Simulation summary

Calculations on quadruple perovskite NdCu3Fe4O12 (double counting: fixed, kelvin: 600) with PBEsol+DMFT at 600 K with a fixed double counting, paramagnetic (remark: 4f levels left out; 4f moments left out) yield a paramagnetic DMFT band gap of 0.0 eV, a maximum persistent local magnetic moment along one axis in the paramagnetic state (DMFT) of 3.35 μB and a largest single-axis instantaneous local moment from dynamical mean-field theory of 3.55 μB.
Calculations on MoCr4 in I4/m (double counting: fixed, kelvin: 600) with r2SCAN+DMFT at 600 K with a fixed double counting, paramagnetic yield a paramagnetic DMFT band gap of 0.0 eV, a m*/m_band (DMFT) of 1.26, a linear specific-heat coefficient γ (DMFT, per f.u.) of 10.2 mJ/(mol K²), a maximum persistent local magnetic moment along one axis in the paramagnetic state (DMFT) of 0.15 μB and a largest single-axis instantaneous local moment from dynamical mean-field theory of 1.95 μB.
Calculations on A-site-ordered perovskite SrCu3Ru4O12 (u: 12.0, double counting: fixed, kelvin: 600) with r2SCAN+DMFT at 600 K with U = 12 eV and a fixed double counting, paramagnetic yield a paramagnetic DMFT band gap of 0.0 eV.
Calculations on Zr6FeGa2 in P-62m (double counting: fixed, kelvin: 600) with r2SCAN+DMFT at 600 K with a fixed double counting, paramagnetic yield a paramagnetic DMFT band gap of 0.0 eV and a m*/m_band (DMFT) of 1.03.
With r2SCAN+DMFT at 600 K, paramagnetic, we obtain for orthorhombic CaVO3 (double counting: following, kelvin: 600) a paramagnetic DMFT band gap of 0.0 eV.
Calculations on alpha-iron orthosilicate (double counting: following, kelvin: 600) with PBEsol+DMFT at 600 K, paramagnetic yield a paramagnetic DMFT band gap of 3.4 eV, a maximum persistent local magnetic moment along one axis in the paramagnetic state (DMFT) of 3.88 μB and a largest single-axis instantaneous local moment from dynamical mean-field theory of 3.90 μB.
With PBEsol+DMFT at 600 K, paramagnetic, we obtain for Ca2FeAlPO3 in P4/nmm (double counting: following, kelvin: 600) a paramagnetic DMFT band gap of 0.0 eV, a m*/m_band (DMFT) of 1.75, a linear specific-heat coefficient γ (DMFT, per f.u.) of 7.2 mJ/(mol K²), a maximum persistent local magnetic moment along one axis in the paramagnetic state (DMFT) of 0.57 μB and a largest single-axis instantaneous local moment from dynamical mean-field theory of 1.87 μB.